At the r²SCAN level, monoclinic Au2Cs2Tl [C2/c] shows a mean Bader atomic volume of cesium of 38.1 Å³, a mean Bader atomic volume of gold of 35.0 Å³ and a mean Bader atomic volume of thallium of 36.1 Å³.
At the r²SCAN level, LiBaH3 [Pm-3m] shows a mean Bader atomic volume of lithium of 3.4 Å³, a mean Bader atomic volume of barium of 25.4 Å³ and a mean Bader atomic volume of hydrogen of 11.7 Å³.
At the r2SCAN+rVV10 level, BaPbSn2Se4 [P2/m] shows a mean Bader atomic volume of barium of 26.6 Å³, a mean Bader atomic volume of lead of 27.3 Å³, a mean Bader atomic volume of tin of 24.5 Å³ and a mean Bader atomic volume of selenium of 33.8 Å³.
At the r²SCAN level, tetragonal AlMg2Pt4Si3 [P-4m2] shows a mean Bader atomic volume of magnesium of 6.4 Å³, a mean Bader atomic volume of platinum of 26.6 Å³, a mean Bader atomic volume of aluminum of 5.4 Å³ and a mean Bader atomic volume of silicon of 13.2 Å³.
According to r2SCAN+rVV10, monoclinic K3NpS6Sn2 [C2/m] has a mean Bader atomic volume of potassium of 21.0 Å³, a mean Bader atomic volume of neptunium of 19.4 Å³, a mean Bader atomic volume of tin of 20.9 Å³ and a mean Bader atomic volume of sulfur of 31.5 Å³.
At the r²SCAN level, orthorhombic AgCa6Pt5 [Cmmm] shows a mean Bader atomic volume of calcium of 12.8 Å³, a mean Bader atomic volume of platinum of 30.6 Å³ and a mean Bader atomic volume of silver of 26.5 Å³.
According to r²SCAN, SrPdIn5 [P4/mmm] has a mean Bader atomic volume of strontium of 18.6 Å³, a mean Bader atomic volume of palladium of 22.4 Å³ and a mean Bader atomic volume of indium of 26.8 Å³.
According to r²SCAN, orthorhombic AlC4Ti6 [Cmcm] has a mean Bader atomic volume of titanium of 9.6 Å³, a mean Bader atomic volume of aluminum of 22.3 Å³ and a mean Bader atomic volume of carbon of 13.3 Å³.
According to r2SCAN+U, cubic F12Mg3Rb4V [Im-3m] has a mean Bader atomic volume of rubidium of 21.2 Å³, a mean Bader atomic volume of magnesium of 4.6 Å³, a mean Bader atomic volume of vanadium of 10.1 Å³ and a mean Bader atomic volume of fluorine of 13.8 Å³.
At the r²SCAN level, hexagonal Al3AuSi2Zr3 [P-62m] shows a mean Bader atomic volume of zirconium of 15.2 Å³, a mean Bader atomic volume of gold of 29.9 Å³, a mean Bader atomic volume of aluminum of 9.4 Å³ and a mean Bader atomic volume of silicon of 26.3 Å³.
At the r2SCAN+rVV10 level, monoclinic C8H12CdN10O2 [Cc] shows a mean Bader atomic volume of cadmium of 15.2 Å³, a mean Bader atomic volume of carbon of 7.5 Å³, a mean Bader atomic volume of oxygen of 17.5 Å³, a mean Bader atomic volume of nitrogen of 13.4 Å³ and a mean Bader atomic volume of hydrogen of 6.4 Å³.
At the r²SCAN level, rhombohedral Ca3LaO6Rh [R-3c] shows a mean Bader atomic volume of calcium of 11.8 Å³, a mean Bader atomic volume of lanthanum of 18.4 Å³, a mean Bader atomic volume of rhodium of 11.2 Å³ and a mean Bader atomic volume of oxygen of 13.5 Å³.
At the r²SCAN level, orthorhombic Ge2RuY5 [Pnma] shows a mean Bader atomic volume of yttrium of 18.0 Å³, a mean Bader atomic volume of ruthenium of 36.2 Å³ and a mean Bader atomic volume of germanium of 35.8 Å³.
At the r²SCAN level, tetragonal AuLa5Ru2 [I4/mcm] shows a mean Bader atomic volume of lanthanum of 25.7 Å³, a mean Bader atomic volume of ruthenium of 27.0 Å³ and a mean Bader atomic volume of gold of 37.7 Å³.
At the r²SCAN level, Co5As2 [P63cm] shows a mean Bader atomic volume of cobalt of 10.5 Å³ and a mean Bader atomic volume of arsenic of 14.3 Å³.
At the r2SCAN+U+rVV10 level, Tl3VBr6 [P21/c] shows a mean Bader atomic volume of thallium of 31.0 Å³, a mean Bader atomic volume of vanadium of 10.4 Å³ and a mean Bader atomic volume of bromine of 35.6 Å³.
At the r²SCAN level, tetragonal Mn2TaZr [P4/mmm] shows a mean Bader atomic volume of zirconium of 13.9 Å³, a mean Bader atomic volume of tantalum of 15.3 Å³ and a mean Bader atomic volume of manganese of 15.6 Å³.
At the r²SCAN level, orthorhombic CaMg2MoN4 [Pmn21] shows a mean Bader atomic volume of calcium of 12.9 Å³, a mean Bader atomic volume of magnesium of 5.4 Å³, a mean Bader atomic volume of molybdenum of 11.7 Å³ and a mean Bader atomic volume of nitrogen of 19.0 Å³.
According to r2SCAN+rVV10, monoclinic C18H14FNO4 [P21] has a mean Bader atomic volume of carbon of 9.1 Å³, a mean Bader atomic volume of hydrogen of 6.2 Å³, a mean Bader atomic volume of oxygen of 15.9 Å³, a mean Bader atomic volume of nitrogen of 10.7 Å³ and a mean Bader atomic volume of fluorine of 15.7 Å³.
At the r2SCAN+rVV10 level, monoclinic C6H4BClF3NO2 [C2/c] shows a mean Bader atomic volume of fluorine of 14.4 Å³.
According to r²SCAN, CaZn5 [Cmcm] has a mean Bader atomic volume of calcium of 15.4 Å³ and a mean Bader atomic volume of zinc of 18.2 Å³.
According to r²SCAN, hexagonal Bi3Sc3Zr2 [P63/mcm] has a mean Bader atomic volume of scandium of 15.4 Å³, a mean Bader atomic volume of zirconium of 18.5 Å³ and a mean Bader atomic volume of bismuth of 37.0 Å³.
According to r²SCAN, orthorhombic S2ZnZr6 [Pnnm] has a mean Bader atomic volume of zirconium of 18.5 Å³, a mean Bader atomic volume of zinc of 22.2 Å³ and a mean Bader atomic volume of sulfur of 21.1 Å³.
According to r²SCAN, tetragonal Co3Hf2Mg [P4/mmm] has a mean Bader atomic volume of magnesium of 5.7 Å³, a mean Bader atomic volume of hafnium of 14.0 Å³ and a mean Bader atomic volume of cobalt of 19.6 Å³.
According to r²SCAN, monoclinic CuMnRbS3 [P21/m] has a mean Bader atomic volume of rubidium of 26.9 Å³, a mean Bader atomic volume of copper of 12.0 Å³, a mean Bader atomic volume of manganese of 9.6 Å³ and a mean Bader atomic volume of sulfur of 26.3 Å³.
At the r²SCAN level, orthorhombic Ba2In5Sn3 [Ibam] shows a mean Bader atomic volume of barium of 30.9 Å³, a mean Bader atomic volume of indium of 29.8 Å³ and a mean Bader atomic volume of tin of 34.6 Å³.
At the r²SCAN level, hexagonal B6Nb2Ta [P6/mmm] shows a mean Bader atomic volume of tantalum of 11.3 Å³, a mean Bader atomic volume of niobium of 11.4 Å³ and a mean Bader atomic volume of boron of 8.1 Å³.
According to r²SCAN, cubic AlW3 [Pm-3n] has a mean Bader atomic volume of tungsten of 18.4 Å³ and a mean Bader atomic volume of aluminum of 6.2 Å³.
At the r²SCAN level, CaCuSn [Imm2] shows a mean Bader atomic volume of calcium of 14.3 Å³, a mean Bader atomic volume of copper of 20.7 Å³ and a mean Bader atomic volume of tin of 31.5 Å³.
At the r2SCAN+rVV10 level, monoclinic Cs2Pb2Te3 [C2/c] shows a mean Bader atomic volume of cesium of 40.5 Å³, a mean Bader atomic volume of lead of 31.7 Å³ and a mean Bader atomic volume of tellurium of 50.1 Å³.
At the r2SCAN+rVV10 level, C6H10N4O4 [P-1] shows a mean Bader atomic volume of carbon of 6.2 Å³, a mean Bader atomic volume of hydrogen of 5.1 Å³, a mean Bader atomic volume of oxygen of 17.9 Å³ and a mean Bader atomic volume of nitrogen of 12.8 Å³.
At the r2SCAN+rVV10 level, Ba6Sb2NSe [P21/c] shows a mean Bader atomic volume of barium of 32.4 Å³, a mean Bader atomic volume of antimony of 61.0 Å³, a mean Bader atomic volume of nitrogen of 21.4 Å³ and a mean Bader atomic volume of selenium of 40.6 Å³.